Task: estimate the HSE06 result for rhombohedral Ag3VSSe3 (R3m, rhombohedral).
Answer: computed energy band gap 1.5 eV

Task: estimate the r2SCAN result for In3AlP2Sb2 (Cm).
Answer: V/N 29 A^3/atom

Task: estimate the LDA+U result for tetragonal NdCuIn3 (I4mm, tetragonal).
Answer: electronic density of states near the Fermi level (within about 0.2 eV) 0.294 states/eV per atom, spin polarisation in the vicinity of the Fermi level -3.56 % and largest local spin magnetic moment μ_spin 3.065 Bohr magnetons

Task: estimate the PBEsol result for orthorhombic AgNaTa2O6 (Amm2, orthorhombic).
Answer: frequency of the lowest Γ-point optical mode (negative values denote imaginary frequencies) 15.34 cm-1, average high-frequency dielectric constant 5.929 and static refractive index n(0) averaged over directions 2.435

Q: What does r2SCAN give for rhombohedral Mg2Hg2S3Se (R3m, rhombohedral)?
A: The computed energy band gap is 0.8 eV.

Q: What does SevenNet-l3i5 (machine-learned potential) give for MgB2Te4 (I4/m)?
A: The frequency of the lowest Γ-point optical mode (negative values denote imaginary frequencies) is 57.97 cm-1.

Q: What does HSE06 give for orthorhombic La2ScSn2 (Immm, orthorhombic)?
A: The incompressibility is 61 GPa.

Task: estimate the r2SCAN result for tetragonal TaNbAu8Ag2 (P4/mmm, tetragonal) (+1.5% [001] uniaxial strain, lateral dimensions fixed).
Answer: electronic density of states near the Fermi level (within about 0.4 eV) 0.448 states/eV per atom

Task: estimate the HSE06 result for Ru2NiAl4 (R-3m).
Answer: incompressibility 161 GPa

Task: estimate the PBEsol result for hexagonal Pt7Ge3Si (P-6m2, hexagonal) (remark: doubtful: it relaxed to a cell whose proportions differ from the given one's by over 8%).
Answer: V/N 16 A^3/atom

Task: estimate the HSE06 result for monoclinic Sc2In2Al3N7 (Cm, monoclinic).
Answer: computed energy band gap 3.0 eV

Q: What does HSE06 give for trigonal BaCa2MgSnSiO8 (P3, trigonal) (remark: doubtful: it includes the strain energy of another functional's geometry)?
A: The formation enthalpy is -2.7 eV/atom.

Q: What does r2SCAN give for orthorhombic MnPd6In (Cmmm, orthorhombic)?
A: The magnetization M is 0.6 Bohr magnetons per atom.

Q: What does r2SCAN give for orthorhombic Zr2Ti4GeAs2 (Amm2, orthorhombic) (+3% isotropic strain within the (001) plane)?
A: The longest center-to-vertex distance in the Ge coordination polyhedron is 3.006 Å and the lattice strain Δd/d0 of the (001) planes is -2.388 %.

Q: What does r2SCAN give for Sr6AsP2At3 (C2/m) (+2% uniaxial strain along [100]) (remark: doubtful)?
A: The CBM effective mass is 0.45 m0.

Q: What does r2SCAN give for Pb2IrBiO6 (R-3)?
A: The electronic density of states near the Fermi level (within about 0.2 eV) is 0.515 states/eV per atom, the VRH shear modulus G is 44.98 GPa, the Hill-averaged Young's modulus is 119.8 GPa, the Poisson's ratio (Voigt–Reuss–Hill average) is 0.332, the polycrystalline longitudinal elastic wave velocity vl is 4.133 km/s and the transverse elastic wave velocity in the polycrystal is 2.074 km/s.

Task: estimate the GFN1-xTB (tight binding) result for tetragonal Al4GaP5 (I-4, tetragonal) (remark: without LO-TO splitting).
Answer: highest Γ-point phonon frequency 386 cm-1

Task: estimate the PBEsol+DMFT result for trigonal Ta2TiGe3C6 (P3m1, trigonal).
Answer: largest paramagnetic-state d-shell local moment at long times 0.058 Bohr magnetons, instantaneous d-shell moment (maximum over sites) 1.457 Bohr magnetons and quasiparticle mass enhancement 1.020

Task: estimate the HSE06+D3 result for hexagonal MoSe2 (P-6m2, hexagonal) (under 0.5 GPa).
Answer: volume change -1.544 %

Task: estimate the PBEsol result for tetragonal Ca2GaTaO6 (I4/m, tetragonal).
Answer: V/N 12 A^3/atom

Task: estimate the HSE06 result for orthorhombic Cu4InSn2Sb (Pmm2, orthorhombic).
Answer: V/N 19 A^3/atom

Task: estimate the PET-OMat-S (machine-learned potential) result for tetragonal CaCo2Ga2 (I4/mmm, tetragonal).
Answer: VRH shear modulus G 33.99 GPa, Hill-averaged Young's modulus 89.30 GPa, C11 124.7 GPa, C12 42.95 GPa, C13 68.52 GPa and C33 111.2 GPa

Q: What does PET-OMAD-S (machine-learned potential) give for monoclinic Mg2Sc2Pd3Pt9 (Cm, monoclinic) (ordered Cm structure with 33% unlike-atom pairs)?
A: The V/N is 15 A^3/atom.

Q: What does r2SCAN give for Cs2Cu2ZrTe4 (P2) (C222 order with 100% unlike pairs)?
A: The computed energy band gap is 1.5 eV.